DFT results

When an ultrathin sheet of BiSbSe3 (strained +3% along both in-plane axes) is calculated with HSEsol, the computed energy gap is 0.67 eV.
When Ba3Ru2O7 (I4/mmm) is calculated with MACE-MPA-0 (machine-learned potential), the modulus of rigidity (Hill average) is 46.91 GPa, the VRH Young's modulus is 123.5 GPa, the elastic constant C11 is 157.5 GPa, the elastic constant C12 is 80.04 GPa, the elastic constant C13 is 87.17 GPa and the elastic constant C33 is 186.8 GPa.
We ran GW (G0W0 from PBE) on wurtzite AlN (P63mc) and found that its computed energy gap is 5.58 eV. Experiment gives it a band gap of 6.2 eV (adamantine, 300 K).
We ran DFT-PBEsol on LaNiInGa (Cmmm) and found that its a is 4.316 Å, its unit-cell parameter b is 17.95 Å, its lattice parameter c is 4.349 Å, its mass density is 7.536 g/cm³ and its average nearest-neighbour interatomic distance is 2.637 Å.